[GGA-PBE] Co-Pd compound Co₃Pd₂ in I4/mmm, (110) surface plane, film thickness 7.4 Å: density of states within about 0.2 eV of the Fermi level = 1.034 states/eV per atom, spin polarisation near the Fermi level = -73.25 %, largest spin moment on one atom = 2.099 μB
[GGA-PBEsol] CaCoNiP2 in I-4m2, (100) surface, 5.7 Å film: work function = 4.03 eV
[GGA-PBE] ordered Zr₀.₂₅Hf₀.₇₅O₂ in P4̄m2, germanium incorporated on the hafnium sublattice (site 1 of 2), 1 in every 6 substituted: lattice constant a = 3.971 Å, lattice constant c = 10.53 Å, mean distance from the doped site to its 6 nearest neighbours = 1.959 Å, change in volume per atom = -2.888 %
[GGA-PBEsol] Ni-Mn-Ga compound Ni₂MnGa in I4/mmm, (100) surface plane, film thickness 3.7 Å: surface energy = 2.06 J/m2
[GGA-PBE] ordered Hf₀.₇₅Ti₀.₂₅S₀.₂₅Se₁.₇₅ in Cm, nanosheet, 2 layers thick: ionization energy = 5.54 eV
[WC] Nb5Se2S2 in C2/m, (001) surface, 13.8 Å film: work function = 3.43 eV
[GGA-PBEsol] ordered AlAs₀.₂Sb₀.₈ in R3m, (112̄0) surface plane, film thickness 8.6 Å: ionization energy = 4.97 eV
[GGA-PBEsol] PbBr₂ (lead bromide), antimony incorporated on the lead sublattice in a sheet, dopant: Sb, 25%: net spin moment of the cell = 1 μB, largest spin moment on one atom = 0.325 μB